Simulation summary

Within DFT (PBEsol), the rock-salt HfC (110) surface (9.8 Å film) is found to have a nearest-neighbor distance averaged over all atoms of 2.213 angstrom, an extent of the slab's atomic coordinates along the surface normal of 7.989 angstrom and a minimum nearest-neighbour distance of 2.158 angstrom. Within DFT (PBE), the C1 Ge2 Si2 Sn1 (010) surface (Imm2) (7.8 Å film) is found to have a nearest-neighbor distance averaged over all atoms of 2.239 angstrom, an extent of the slab's atomic coordinates along the surface normal of 6.893 angstrom and a minimum nearest-neighbour distance of 1.945 angstrom. Within PBE+D3(BJ), a two-dimensional structure of Cu1 O2 Sn1 (P4mm) (1 layer) is found to have a nearest-neighbor distance averaged over all atoms of 2.022 angstrom, a geometric thickness (center to center of the outermost atoms) of 1.557 angstrom and a unit cell dimension a of 3.821 angstrom. Within DFT (PBEsol), the (100) surface of TiSe (Pnma) (12.8 Å film) is found to have a nearest-neighbor distance averaged over all atoms of 2.533 angstrom, an extent of the slab's atomic coordinates along the surface normal of 12.45 angstrom and a minimum nearest-neighbour distance of 2.496 angstrom. the Hf1 N2 W1 (11$\bar{2}$0) surface (P$\bar{6}$m2) (5.9 Å film) was studied in DFT (PBE), where its nearest-neighbor distance averaged over all atoms equals 2.098 angstrom, its extent of the slab's atomic coordinates along the surface normal equals 4.535 angstrom and its minimum nearest-neighbour distance equals 2.013 angstrom. the As1 Cd1 Hg1 I1 (11$\bar{2}$0) surface (R3m) (4.6 Å film) was studied in DFT (PBE), where its nearest-neighbor distance averaged over all atoms equals 2.602 angstrom, its extent of the slab's atomic coordinates along the surface normal equals 3.152 angstrom and its minimum nearest-neighbour distance equals 2.514 angstrom. Within DFT (PBE), the (010) surface of GaAlN2 (Cm) (7.9 Å film) is found to have a nearest-neighbor distance averaged over all atoms of 1.873 angstrom, an extent of the slab's atomic coordinates along the surface normal of 6.439 angstrom and a minimum nearest-neighbour distance of 1.796 angstrom. Within DFT (PBEsol), the Cd1 Mn1 S1 Se1 (11$\bar{2}$0) surface (R3m) (7.6 Å film) (remark: not the ground state) is found to have a nearest-neighbor distance averaged over all atoms of 2.469 angstrom, an extent of the slab's atomic coordinates along the surface normal of 6.103 angstrom and a minimum nearest-neighbour distance of 2.382 angstrom. Within DFT-LDA, the Al1 In1 N2 (11$\bar{2}$0) surface (R$\bar{3}$m) (4.6 Å film) is found to have a nearest-neighbor distance averaged over all atoms of 2.064 angstrom, an extent of the slab's atomic coordinates along the surface normal of 3.358 angstrom and a minimum nearest-neighbour distance of 1.973 angstrom. Within DFT (PBEsol), the O4 Ti1 Zr1 (001) surface (P2/c) (10.2 Å film) is found to have a nearest-neighbor distance averaged over all atoms of 1.928 angstrom, an extent of the slab's atomic coordinates along the surface normal of 8.616 angstrom and a minimum nearest-neighbour distance of 1.796 angstrom. A two-dimensional structure of In4 S2 Se1 Te1 (Cm) (2 layers) was studied in PBE+D3(BJ), where its nearest-neighbor distance averaged over all atoms equals 2.597 angstrom, its geometric thickness (center to center of the outermost atoms) equals 14.09 angstrom and its mean spacing of neighbouring layers equals 8.454 angstrom. Within DFT (PBEsol), the Si2 Ti1 Zr1 (010) surface (P2$_1$/m) (3.7 Å film) is found to have a nearest-neighbor distance averaged over all atoms of 2.519 angstrom, an extent of the slab's atomic coordinates along the surface normal of 2.082 angstrom and a minimum nearest-neighbour distance of 2.378 angstrom. Within DFT (PBEsol), the (11-20) surface of CoNiCu (P3m1) (4.9 Å film) is found to have a nearest-neighbor distance averaged over all atoms of 2.366 angstrom, an extent of the slab's atomic coordinates along the surface normal of 3.665 angstrom and a minimum nearest-neighbour distance of 2.335 angstrom. the Nb2 Pt1 Ru1 (110) surface (P4/mmm) (4.0 Å film) was studied in DFT (r2SCAN), where its nearest-neighbor distance averaged over all atoms equals 2.618 angstrom, its extent of the slab's atomic coordinates along the surface normal equals 1.993 angstrom and its minimum nearest-neighbour distance equals 2.593 angstrom. The (10-10) surface of GaSc2N3 (P-3m1) (5.5 Å film) was studied in DFT (PBE), where its nearest-neighbor distance averaged over all atoms equals 1.968 angstrom, its extent of the slab's atomic coordinates along the surface normal equals 5.106 angstrom and its minimum nearest-neighbour distance equals 1.861 angstrom. the bcc Fe (001) surface (12.7 Å film) was studied in DFT (PBE), where its nearest-neighbor distance averaged over all atoms equals 2.454 angstrom, its extent of the slab's atomic coordinates along the surface normal equals 11.41 angstrom and its minimum nearest-neighbour distance equals 2.446 angstrom. Within DFT (PBEsol), the (11-20) surface of Ni2AsBi (P-6m2) (5.7 Å film) is found to have a nearest-neighbor distance averaged over all atoms of 2.422 angstrom, an extent of the slab's atomic coordinates along the surface normal of 4.275 angstrom and a minimum nearest-neighbour distance of 2.337 angstrom. The (001) surface of Ru2GeSi (P21) (4.8 Å film) was studied in DFT (PBE), where its nearest-neighbor distance averaged over all atoms equals 2.448 angstrom, its extent of the slab's atomic coordinates along the surface normal equals 3.732 angstrom and its minimum nearest-neighbour distance equals 2.389 angstrom. Within DFT (PBEsol), the Ga1 In1 O4 Zn1 (11$\bar{2}$0) surface (R3m) (6.6 Å film) is found to have a nearest-neighbor distance averaged over all atoms of 1.936 angstrom, an extent of the slab's atomic coordinates along the surface normal of 5.240 angstrom and a minimum nearest-neighbour distance of 1.851 angstrom. the Ge1 Mg1 N2 (11$\bar{2}$0) surface (P3m1) (8.0 Å film) was studied in DFT (PBEsol), where its nearest-neighbor distance averaged over all atoms equals 1.867 angstrom, its extent of the slab's atomic coordinates along the surface normal equals 6.917 angstrom and its minimum nearest-neighbour distance equals 1.747 angstrom. Within DFT (PBE), a two-dimensional structure of S1 Se3 Ti2 is found to have a nearest-neighbor distance averaged over all atoms of 2.502 angstrom, a geometric thickness (center to center of the outermost atoms) of 3.287 angstrom, a unit cell dimension a of 3.456 angstrom, a unit cell dimension b of 5.979 angstrom, a mean nearest-neighbour (NN) distance of sulfur for a coordination number of 3 of 2.436 angstrom and a mean nearest-neighbour (NN) distance of selenium for a coordination number of 3 of 2.591 angstrom. Within DFT (PBEsol), the MoSi2-type Zr$_2$Pd (100) surface (I4/mmm) (5.0 Å film) (remark: doubtful: the cell's symmetry or starting geometry may have kept it from a lower structure) is found to have a nearest-neighbor distance averaged over all atoms of 2.809 angstrom, an extent of the slab's atomic coordinates along the surface normal of 3.226 angstrom and a minimum nearest-neighbour distance of 2.773 angstrom. the Mo1 N4 Ta2 W1 (010) surface (Cm) (6.1 Å film) was studied in DFT (PBEsol), where its nearest-neighbor distance averaged over all atoms equals 1.953 angstrom, its extent of the slab's atomic coordinates along the surface normal equals 5.218 angstrom and its minimum nearest-neighbour distance equals 1.900 angstrom. the Co1 Cu1 V1 (010) surface (Imm2) (14.0 Å film) was studied in DFT (PBEsol), where its nearest-neighbor distance averaged over all atoms equals 2.439 angstrom, its extent of the slab's atomic coordinates along the surface normal equals 12.45 angstrom and its minimum nearest-neighbour distance equals 2.354 angstrom.